DFT results

r2SCAN+rVV10 predicts that the reaction Ru(EtCp)2 → C14H17Ru* + H* (by C-H scission; Ru(EtCp)2 = bis(ethylcyclopentadienyl)ruthenium) on H/Ru(0001) (θ = 1 ML, fcc hollows) (cell footprint 1.01 nm²) has a Bader charge on the reacting Ru atom in the transition state of 0.35 e, a Bader charge on the reacting C atom in the transition state of -0.24 e and a Bader charge on the reacting H atom in the transition state of 0.03 e. r2SCAN+rVV10 gives the reaction RuO3(OH)* + H2 → RuHO2(OH)2* on AlN(0001), with NH2 on three in four of the top Al atoms and NH3 on the rest, carrying the product of N-H* + RuO4 → N-RuO3(OH)* (1.00 nm² cell) (remark: the polar slab has an unscreened field; the reference surface relaxed to a lower form; the surface rearranged as it relaxed) a Bader charge on the reacting Ru atom in the transition state of 2.27 e and a Bader charge on the reacting O atom in the transition state of -0.91 e. r2SCAN+rVV10 predicts that the reaction O-H* + RuO4 → O-RuO3(OH)* on amorphous SiO2 with 4.1 OH per nm² (1.45 nm² cell) (remark: one patch of a glass that a learned potential made; the slab has a lower form) has a Bader charge on the reacting Ru atom in the transition state of 2.46 e. r2SCAN+rVV10 predicts that the reaction RuO4 → RuO3* + O* at a full inhibitor layer of diethyl sulfide (bound by Et2S → C4H9S* + ½ H2; 2.7 per nm²), less one molecule per cell, on Cu(111) (clean surface) (cell footprint 1.48 nm²) has a Bader charge on the reacting Ru atom in the transition state of 1.49 e and a Bader charge on the reacting O atom in the transition state of -1.04 e. r2SCAN+rVV10 gives the reaction Ru(dmbd)(CO)2* + H2 → Ru(dmbd)(CO)(H2)* + CO on amorphous TiO<sub>2</sub> (4.1 OH/nm²) after the reaction Ru(dmbd)(CO)<sub>3</sub> → Ru(dmbd)(CO)<sub>2</sub>* + CO (cell footprint 1.46 nm²) (remark: one patch of a glass that a learned potential made) a Bader charge on the reacting Ru atom in the transition state of 0.78 e and a Bader charge on the reacting C atom in the transition state of 1.20 e. r2SCAN+rVV10 predicts that the reaction Ru(tmm)(CO)3 → Ru(tmm)(CO)2* + CO* (Ru(tmm)(CO)3 = tricarbonyl(trimethylenemethane)ruthenium) at a full inhibitor layer of trimethoxy(propyl)silane (bound by Si(nPr)(OMe)3 → SiC5H13O2* + CH2O* + ½ H2; 2.0 per nm²) on bare W(110) (1.48 nm² cell) (remark: other bonds change too; the inhibitors move aside, over an unknown barrier) has a Bader charge on the reacting Ru atom in the transition state of 0.80 e and a Bader charge on the reacting C atom in the transition state of -0.07 e. r2SCAN+rVV10 gives the reaction Ru(tmm)(CO)3 → Ru(tmm)(CO)2* + CO* (Ru(tmm)(CO)3 = tricarbonyl(trimethylenemethane)ruthenium) at a full inhibitor layer of bis(dimethylamino)dimethylsilane (bound by SiMe2(NMe2)2 → SiC6H17N2* + ½ H2; 2.0 per nm²), less one molecule per cell, on Mo(110) (clean surface) (cell footprint 1.54 nm²) (remark: an unconfirmed saddle; the inhibitors move aside, over an unknown barrier) a Bader charge on the reacting Ru atom in the transition state of 0.35 e and a Bader charge on the reacting C atom in the transition state of 0.11 e. r2SCAN+rVV10 predicts that the reaction O-H* + RuO4 → O-RuO3(OH)* on wurtzite-phase ZnO(0001) hydroxylated to a coverage of 5.6 bridge-bonded OH per nm² (cell footprint 1.08 nm²) (remark: the polar slab has an unscreened field) has a Bader charge on the reacting Ru atom in the transition state of 2.40 e. r2SCAN+rVV10 predicts that the reaction MoCl5 → MoCl4* + Cl* at a full inhibitor layer of (dimethylamino)trimethylsilane (bound by SiMe3(NMe2) + H* → SiC3H9* + C2H7N; 2.5 per nm²), less one molecule per cell, on disordered RuO2 layer on Ru(0001), with 3.8 OH per nm² (a model of ruthenium's native oxide) (1.57 nm² cell) (remark: one patch of a glass that a learned potential made) has a Bader charge on the reacting Ru atom in the transition state of 1.53 e, a Bader charge on the reacting Mo atom in the transition state of 2.26 e and a Bader charge on the reacting Cl atom in the transition state of -0.45 e.